{"compound": "aqueous-phase oxidation of In(OH)2(H2O)-AsH2 (a model cluster for InAs) with H2O2 at the In-As bond", "system": "1 further explicit water, etchant at 1 mol/L, multistep oxidation", "method": "ωB97M-V/C-PCM//B3LYP-D4", "remark": "this method missed its lab check; the change with temperature is unreliable; probably too high, as this functional overestimates saddles with a long O-O bond; the metal has fewer neighbors than in many solids, so may react far more easily than its film; the metal may hold too few waters; ωB97M-V's barriers on metals are below measured ones", "log10 of the Eyring rate per bond in s⁻¹ (80 °C, 1 mol/L of etchant)": -5.7}
{"compound": "oxidation of the Ge–Ge bond in the Ge model cluster Ge(GeH3)2(OH)-GeH3 by aqueous H2O2", "system": "3 further explicit waters, etchant at 1 mol/L, one-step oxidation", "method": "LC-ωPBE-D3(BJ)/SMD//B3LYP-D4", "remark": "this method missed its lab check; the change with temperature is unreliable; ωB97M-V's barriers for Ge and SiGe are far above those from measured etch rates", "log10 of the Eyring rate per bond in s⁻¹ (80 °C, 1 mol/L of etchant)": -14.5}
{"compound": "the aqueous cleavage of the Sn-O bond of Sn(OH)3-OSn(OH)3 (a cluster model of SnO2) by HO2⁻ (keeping its O-O bond)", "system": "3 further explicit waters, etchant at 1 mol/L, a path on which the metal first binds the new group", "method": "ωB97M-V/C-PCM//B3LYP-D4", "remark": "this method missed its lab check; the change with temperature is unreliable; rough, as its top isn't a saddle; the metal has fewer neighbors than in many solids, so may react far more easily than its film; the metal may hold too few waters; ωB97M-V's barriers on metals are below measured ones; forms with a further bridge, which can be much lower, were left out", "log10 of the Eyring rate per bond in s⁻¹ (80 °C, 1 mol/L of etchant)": 5.8}
{"compound": "H3O⁺-assisted cleavage of the Si–N bond of Si(NHSiH3)(OH)2-NHSiH3 (a Si3N4 model cluster) by H3PO4 in water", "system": "3 further explicit waters, etchant at 1 mol/L, its parts already together, associative path", "method": "LC-ωPBE-D3(BJ)/SMD//B3LYP-D4", "remark": "this method missed its lab check; the change with temperature is unreliable; ωB97M-V's Si-N barriers are far below those from measured etch rates", "log10 of the Eyring rate per bond in s⁻¹ (80 °C, 1 mol/L of preassociated etchant)": 7.1, "log10 of the Eyring rate per bond in s⁻¹ (160 °C, 1 mol/L of preassociated etchant)": 6.1}
{"compound": "NH3-mediated Si–N bond cleavage in the SiF3-NHSiH3 cluster model of SiN_x in water", "system": "3 further explicit waters, etchant at 1 mol/L, associative path", "method": "DLPNO-CCSD(T)/CBS//B3LYP-D4 plus ωB97M-V/SMD solvation", "remark": "this method missed its lab check; ωB97M-V's Si-N barriers are far below those from measured etch rates", "log10 of the Eyring rate per bond in s⁻¹ (25 °C, 1 mol/L of etchant)": 4.2}
{"compound": "the aqueous cleavage of the In-As bond of In(OH)2(H2O)-AsH2 (a cluster model of InAs) by water", "system": "no further explicit waters, etchant at 1 mol/L, hydrolysis", "method": "PBE0-D3(BJ)/SMD//B3LYP-D4", "remark": "this method missed its lab check; the change with temperature is unreliable; the metal has fewer neighbors than in many solids, so may react far more easily than its film; the metal may hold too few waters; ωB97M-V's barriers on metals are below measured ones", "log10 of the Eyring rate per bond in s⁻¹ (80 °C, in pure water)": -3.0, "log10 of the Eyring rate per bond in s⁻¹ (160 °C, in pure water)": -1.1}
{"compound": "the aqueous cleavage of the Si-N bond of Si(OH)3-NH2 (a cluster model of silicon nitride) by HF", "system": "1 further explicit water, etchant at 1 mol/L, associative path", "method": "ωB97M-V/C-PCM//B3LYP-D4", "remark": "this method missed its lab check; the change with temperature is unreliable; another of the molecules may react from a side branch more easily; ωB97M-V's Si-N barriers are far below those from measured etch rates", "log10 of the Eyring rate per bond in s⁻¹ (80 °C, 1 mol/L of etchant)": 6.5}
{"compound": "Si–N bond cleavage by aqueous HF2⁻ in the silicon nitride cluster model SiF3-N(SiH3)2", "system": "1 further explicit water, etchant at 1 mol/L, associative path", "method": "DLPNO-CCSD(T)/CBS//B3LYP-D4 plus ωB97M-V/SMD solvation", "remark": "this method missed its lab check; the change with temperature is unreliable; with so few waters the barrier may be far off; ωB97M-V's Si-N barriers are far below those from measured etch rates", "log10 of the Eyring rate per bond in s⁻¹ (80 °C, 1 mol/L of etchant)": 5.4}
{"compound": "F⁻-induced Si-O bond rupture with NH4⁺ present in the Si(OH)F2-OSi(OH)3 cluster model of SiO2 in aqueous media", "system": "3 further explicit waters, etchant at 1 mol/L, its parts already together, associative path", "method": "PBE0-D3(BJ)/SMD//B3LYP-D4", "remark": "this method missed its lab check; the change with temperature is unreliable", "log10 of the Eyring rate per bond in s⁻¹ (80 °C, 1 mol/L of preassociated etchant)": 2.7}
{"compound": "H3O⁺-assisted hydrolysis of VO(OH)2–OVO(OH)2 (a cluster mimicking V2O5) at the V–O bond in water", "system": "3 further explicit waters, etchant at 1 mol/L, hydrolysis", "method": "LC-ωPBE-D3(BJ)/SMD//B3LYP-D4", "remark": "this method missed its lab check; the change with temperature is unreliable; the metal has fewer neighbors than in many solids, so may react far more easily than its film; the metal may hold too few waters; ωB97M-V's barriers on metals are below measured ones; forms with a further bridge, which can be much lower, were left out", "log10 of the Eyring rate per bond in s⁻¹ (160 °C, 1 mol/L of etchant)": 1.3}
{"compound": "reaction in which HF cleaves the Sn–N bond of Sn(OH)3-NHSn(OH)3, a model fragment of an oxidised tin nitride surface, in an aqueous medium", "system": "3 further explicit waters, etchant at 1 mol/L, a path on which the metal first binds the new group", "method": "LC-ωPBE-D3(BJ)/SMD//B3LYP-D4", "remark": "this method missed its lab check; the change with temperature is unreliable; the metal has fewer neighbors than in many solids, so may react far more easily than its film; the metal may hold too few waters; ωB97M-V's barriers on metals are below measured ones; forms with a further bridge, which can be much lower, were left out", "log10 of the Eyring rate per bond in s⁻¹ (80 °C, 1 mol/L of etchant)": 2.1}
{"compound": "aqueous cleavage of the Si-O bond of Si(OH)2-O in the ring Si(OH)2O(SiH2O)4 (a cluster model of SiO2) by two HF", "system": "3 further explicit waters, etchant at 1 mol/L, its parts already together, associative path", "method": "r2SCAN-D4/SMD//B3LYP-D4", "remark": "this method missed its lab check; the change with temperature is unreliable", "log10 of the Eyring rate per bond in s⁻¹ (80 °C, 1 mol/L of preassociated etchant)": 4.6}
{"compound": "water-induced Si–O bond scission of SiH3-OH in aqueous medium", "system": "3 further explicit waters, in pure water, associative path", "method": "LC-ωPBE-D3(BJ)/SMD//B3LYP-D4", "remark": "this method missed its lab check; the change with temperature is unreliable", "log10 of the Eyring rate per bond in s⁻¹ (80 °C, in pure water)": -1.8, "log10 of the Eyring rate per bond in s⁻¹ (160 °C, in pure water)": -0.5}
{"compound": "aqueous-phase scission of the hafnium–oxygen bond in Hf(OH)F2-OHf(OH)3 (a molecular model for HfO2) by H2O2 (whose oxygen–oxygen bond stays intact)", "system": "3 further explicit waters, etchant at 1 mol/L, a path on which the metal first binds the new group", "method": "PBE0-D3(BJ)/SMD//B3LYP-D4", "remark": "this method missed its lab check; the change with temperature is unreliable; the metal has fewer neighbors than in many solids, so may react far more easily than its film; the metal may hold too few waters; ωB97M-V's barriers on metals are below measured ones; forms with a further bridge, which can be much lower, were left out", "log10 of the Eyring rate per bond in s⁻¹ (80 °C, 1 mol/L of etchant)": 3.9}
{"compound": "aqueous cleavage of the Si-B bond of SiH2(OH)-BH3⁻ (a cluster model of boron-doped silicon) by acid hydrolysis with H3O⁺", "system": "3 further explicit waters, etchant at 1 mol/L, direct path with no adduct", "method": "ωB97M-V/C-PCM//B3LYP-D4", "remark": "this method missed its lab check; the change with temperature is unreliable; probably too high, as the hydronium must stay beside the bond", "log10 of the Eyring rate per bond in s⁻¹ (80 °C, 1 mol/L of etchant)": 3.5, "log10 of the Eyring rate per bond in s⁻¹ (160 °C, 1 mol/L of etchant)": 3.7}
{"compound": "wet-etch cleavage of the Si-C bond of Si(OH)3-C6H5 by HF in water (cluster stand-in for an as-deposited or plasma-exposed low-k film)", "system": "3 further explicit waters, etchant at 1 mol/L, direct path with no adduct", "method": "ωB97M-V/C-PCM//B3LYP-D4", "remark": "this method missed its lab check; the change with temperature is unreliable", "log10 of the Eyring rate per bond in s⁻¹ (80 °C, 1 mol/L of etchant)": -8.4}